Computed values

At the transition-state theory on rev-vdW-DF2//r2SCAN+rVV10 (no better than guessing on published processes) level, the initial uptake of PH3 with no inhibitor on bare (100) face of germanium (asymmetric dimers, p(2×2) periodicity) versus noncrystalline SiO<sub>2</sub> carrying 4.1 OH groups per square nanometre (precursor partial pressure 10 Pa) (remark: this method missed its lab check on sticking probabilities; first steps on ideal surfaces, not a film's selectivity; one patch of a glass that a learned potential made; the limits are for a further step that takes 1 s or no time; the slab has a lower form; this approach missed its lab check on selectivity; uptake on bare Ge may be too low) shows a lower-bound log10 uptake selectivity (rate on bare Ge over rate on SiO<sub>2</sub>) at 400 °C of 8.9, a lower-bound log10 uptake selectivity (rate on bare Ge over rate on SiO<sub>2</sub>) at 500 °C of 6.1, a lower-bound log10 uptake selectivity (rate on bare Ge over rate on SiO<sub>2</sub>) at 600 °C of 3.9, an upper limit of log10 selectivity (ratio of uptake rates) for bare Ge over SiO<sub>2</sub> at 400 °C of 19.5, an upper limit of log10 selectivity (ratio of uptake rates) for bare Ge over SiO<sub>2</sub> at 500 °C of 17.1 and an upper limit of log10 selectivity (ratio of uptake rates) for bare Ge over SiO<sub>2</sub> at 600 °C of 15.2.